Calculated properties

Crystal; Symmetry; Case; Method; Remark; RMS atomic displacement from lattice sites [Å]; Largest eigenvalue of the strain tensor relative to the volume-matched perfect crystal, in any cell, accurate to within 2 points [%]
NiSi; Pnma; randomly placed Mo atoms on Ni sites, 3.1 per 100 lattice sites, or 6% of the Ni sites; DFT (PBEsol); a cell changed shape, which a film might not allow; 0.10; 3.0